Simulation summary

Calculations on a freestanding HfO2 membrane with (110) faces and 8 cation layers, derived from the polar oIII polymorph (Pca2_1) (bulk P along [001], HF surface density of 1 per 36 Å² on each of the two faces) with HSE06 on r2SCAN+rVV10 geometries (remark: not checked against measurements; sensitive to the arrangement of H; the k-mesh can miss a band edge) yield an ionization energy averaged over both surfaces of 8.20 eV, an average electron affinity (EA) of the top and bottom surfaces of 2.32 eV and a theoretical Eg (counting any surface states) of 5.9 eV. Calculations on a freestanding (010)-oriented monoclinic Hf0.5Zr0.5O2 (P21/c) thin film with a thickness of 6 cation layers (Hf and Zr on alternate atomic planes, top and bottom surfaces each with 1 × (2 Cl in place of one O) per 27 Å² cell) with HSE06 on r2SCAN+rVV10 geometries (remark: not checked against measurements; the k-mesh can miss a band edge) yield an ionization energy of the surface with the higher vacuum level of 8.46 eV, an ionisation potential referenced to the lower of the two faces' vacuum levels of 7.99 eV, a χ (face with higher E_vac) of 3.94 eV, a depth of the conduction band minimum below the lower of the two surface vacuum levels of 3.47 eV and a theoretical Eg (counting any surface states) of 4.5 eV. Calculations on a freestanding ZrO2 membrane with (101) faces and 4 cation layers, derived from the polar oIII polymorph (Pca2_1) (polar direction c, 37 Å² surface cell with 1 F⁻ attached to the positive face and 1 O exchanged for F on the negative face) with HSE06 on r2SCAN+rVV10 geometries (remark: not checked against measurements; the k-mesh can miss a band edge) yield an IP of the P+ surface of 7.57 eV, an E_vac − E_VBM at the negative polar surface of 8.28 eV, a depth of the conduction band minimum below the vacuum level of the positive polar face of 2.40 eV, a depth of the conduction band minimum below the vacuum level of the negative polar face of 3.10 eV and a theoretical Eg (counting any surface states) of 5.2 eV.